Computed values

- m-ZrO2, substitutional Hf on the Zr site complexed with substitutional Ti on the Zr site (HfZr–TiZr), charge -1, spin 1/2, about C1 symmetry, nucleus: Zr with 7 O at 2.06 to 2.29 Å, 3.43 Å from the atom with the most spin: DD-PBE0 on HSE06 geometries (remark: hardly checked against measurements for such a metal; the isotropic part is numerically unsure by about 3 MHz; the isotropic part lacks core polarization) isotropic hyperfine parameter a for zirconium-91 -4.61 MHz
- HfZrO4 [Pc], substitutional N on the O site complexed with substitutional Y on the Zr site (NO–YZr), polar orthorhombic phase, Hf and Zr in alternate (001) planes, charge +3, spin 1/2, on the O site with 1 Hf and 2 Zr at a mean 2.11 Å, about C1 symmetry, nucleus: Zr with 7 O at 2.07 to 2.36 Å, 3.2 Å from the atom with the most spin: PBEsol on HSE06 geometries (remark: the isotropic part is numerically unsure by about 3 MHz; the isotropic part lacks core polarization) isotropic hyperfine parameter a for zirconium-91 -16.1 MHz